Calculated properties

According to scalar-relativistic CCSD(T), an isolated pair of neutral Mg and W atoms (lowest electronic state found, relative to the separate atoms) (remark: not checked against measurements; lacks spin-orbit coupling, which matters here) has a pair interaction energy at an interatomic distance of 1.6 Å of 10.97 eV, a pair interaction energy at an interatomic distance of 1.8 Å of 5.365 eV, a pair interaction energy at an interatomic distance of 2 Å of 2.209 eV, a pair interaction energy at an interatomic distance of 2.2 Å of 0.519 eV, a pair interaction energy at an interatomic distance of 2.4 Å of -0.299 eV and a pair interaction energy at an interatomic distance of 2.6 Å of -0.615 eV.
According to DFT (PBEsol), Al on the Co site at the coincidence interface between CoAl(110) and Si-terminated 3C-SiC(111) (SiC strained 3.1% and -3.3% to fit a 8:11 surface-cell match at 12.4°, antisite density one per 0.90 nm²) (remark: the same calculation in r2SCAN missed its lab check; an idealized interface, with no sites tried inside the SiC; the host has moments that may be an artifact; the interface was relaxed in a higher electronic state; includes a transfer of charge that parted faces wouldn't have) has a Rice–Wang strengthening energy per antisite atom on the SiC fracture surface (positive if strengthening, negative if embrittling) of -1.52 eV.
At the DFT (r2SCAN) level, RhHf₂ (space group Fd3̄m) shows a lattice parameter a of 12.305 Å. Experimentally, it has a = 12.3 Å (Ti2Ni type, X-ray diffraction).
At the PBEsol on rescaled r2SCAN geometries (VASP) level, Si-site B substitution at the I3 (T2) fault lying in the (0001) plane of silicon (space group P6₃/mmc) (in the q = -1 charge state) (remark: not checked against measurements) shows a segregation energy at the site closest to the fault plane (negative = bound) of -0.014 eV and a segregation energy at the lowest-energy site near the fault (negative = bound) of -0.043 eV.
According to rev-vdW-DF2, the reaction CH3CH2I* → CH3CHI* + H* on Mo(110) (remark: this method missed its lab check; the path may rise further; only an estimate, as no saddle converged; a reactant or product has no intact minimum; further bonds break past the saddle) has an activation energy from the adsorbed reactant of 0.35 eV and an apparent activation barrier, referenced to the gas-phase reactant of -1.06 eV.
At the r2SCAN+rVV10//rev-vdW-DF2 level, the reaction cyclo[CH2CH2CH2CHCHCH]* → chd* + H* on Si-terminated tetragonal WSi2(112) (chd: 1,3-cyclohexadiene) (remark: the same calculation in rev-vdW-DF2 missed its lab check; the barrier may be too low, as DFT didn't follow the whole path) shows an activation energy from the adsorbed reactant of 0.84 eV.
According to LC-ωPBE-D3(BJ)/SMD//B3LYP-D4, the oxidation of the Si–Ge bond in Si(GeH₃)(OH)₂-GeH₃ (a cluster model of SiGe) by aqueous H₂O₂ in the presence of HF (3 extra explicit H2O, preassociated etchant at 1 mol/L, multistep oxidation) (remark: this method missed its lab check; the change with temperature is unreliable; ωB97M-V's barriers for Ge and SiGe are far above those from measured etch rates) has a log10(k_Eyring/s⁻¹) per bond at 80 °C with 1 mol/L pre-associated etchant of -5.1.
At the HSE06 ΔSCF on r2SCAN geometries level, an O atom (neighbours Ga at 1.86 Å (which has 4 O), In at 2.16 Å (5 O), Zn at 2.18 Å (4 O), In at 2.18 Å (4 O); 2.62 Å from the defect) at an O vacancy holding one H (charge +1; as H on metal; the missing O was bonded to 2 In and 1 Zn; nearest metals Zn at 1.9 Å, In at 2.1 Å, In at 2.3 Å, Ga at 3.2 Å and Ga at 3.3 Å) in a-InGaZnO₄ (cooling rate 270 K/ps) (remark: not checked against measurements; a learned potential made the glass; without the cell's charged background, about 0.2 eV higher per unit of positive charge) shows an O 1s core-level binding energy shift relative to the O average in the defect-free film of 0.38 eV.
At the r2SCAN on HSE06 geometries level, a H interstitial complexed with a N-for-O substitution in wurtzite zinc oxide (charge +1, spin 1/2, about Cs symmetry, nucleus: N with 1 H at 1.03 Å and 3 Zn at 1.98 to 2.30 Å, part of the defect and with the most spin) (remark: in a test radical the isotropic part was over 25% off the all-electron value) shows an isotropic ¹⁴N hfcc of 46.5 MHz and an axial part b of the ¹⁴N hyperfine interaction (A∥ = a_iso + 2b) of 32.0 MHz.
At the ωB97M-V//ωB97X-D3(BJ) level, gaseous ZrH2F⁻ (anion of: fluorodihydridozirconium) (remark: a ground state's spin is unsure) shows a 2S+1 (ground state) of 3.
According to DFT (r2SCAN), an interstitial O2 molecule in amorphous In-Ga-Zn oxide (In:Ga:Zn = 1:4:1) (at a site beside a void where it rests at charge 0 as a triplet O2 molecule, with O bonded to no metal, and O bonded to In at 2.62 Å, Fermi level at the conduction band minimum, against O2 gas) (remark: a learned potential made the glass; not checked against measurements, and a related check on crystals missed; without dispersion; one site in one model; includes a lasting rearrangement of the glass) has a charged-state formation energy (q = 0) of 1.19 eV.
At the r2SCAN on r2SCAN+rVV10 geometries level, a substrate-free Hf₀.₅Zr₀.₅O₂ film with a thickness of 12 cation layers, cut parallel to the (001) plane of the polar Pca21 crystal (polarization along c, alternating Hf and Zr planes, 1 F⁻ adsorbed on the positive surface and as many O replaced by F on the negative surface per 26 Å² cell) (remark: not checked against measurements) shows a surface energy (mean of both faces, relative to the crystal and free HF and H2O at 0 K) of 1.07 J/m², a relative energy ΔE with the bulk m-phase (P21/c) and isolated HF and H₂O at 0 K as reference states of 202.0 meV per cation, an energy of the parent bulk crystal relative to the bulk monoclinic (P21/c) phase of 55.3 meV per cation and a vacuum level step across the film (positive-polarization side minus negative-polarization side) of -0.48 eV.
According to DLPNO-CCSD(T)/CBS//B3LYP-D4 plus ωB97M-V/SMD solvation, Si(OH)F₂-OH(aq) hydrolysis via Si–O scission (microsolvated by 3 additional waters, in pure water, associative channel) (remark: this method missed its lab check; a lower path may exist) has an activation free energy at 25 °C (largest rise from the reactants or any earlier minimum) of 77.6 kJ/mol and a log10(k_Eyring/s⁻¹) per bond at 25 °C in pure water of -0.8.
According to r2SCAN on r2SCAN+rVV10 geometries, a C atom (bonded to 3 H and N; one of 8 alike) of intact adsorbed Hf(NMe2)4 on bare MgO(100) surface (0.71 nm⁻² coverage) has a ground-state partial charge on C from Bader analysis of 0.35 e, a Bader charge on C in the core-hole state, including the charge of the hole of -0.78 e, a Bader electrons gained by the adsorbate upon core-hole creation (overestimates the charge transfer) of 0.11 and a spread of the C 1s initial-state shifts across like atoms (highest minus lowest) of 0.52 eV.
At the r2SCAN-D4//ωB97X-D3(BJ) level, gas-phase ligand exchange between MoO₂Br₂ and Zn(C₂H₅)₂ to form MoO₂(C₂H₅)Br and Zn(C₂H₅)Br (remark: not checked against measurements) shows an enthalpy of reaction at 298 K of -56.1 kJ/mol.
At the hybrid DFT (HSE06) level, a vacant Si site in hafnium silicate (space group I4₁/amd) (M_tot = 1 μ_B at q = -1, M_tot = 2 μ_B at q = -2, metastable state at q = -2) (remark: one charge is never the lowest (negative U); a lower electronic state was found; such values missed their lab check) shows a ΔE_rel at q = -1, initial geometry q = -2 of 1.16 eV, a S (q = -1, from the q = -2 geometry) of 40, a ħω_eff, charge state q = -1, along the -1/-2 configuration coordinate of 23 meV, a ΔE_rel at q = -2, initial geometry q = -1 of 1.01 eV, a S (q = -2, from the q = -1 geometry) of 37 and a ħω_eff, charge state q = -2, along the -1/-2 configuration coordinate of 21 meV.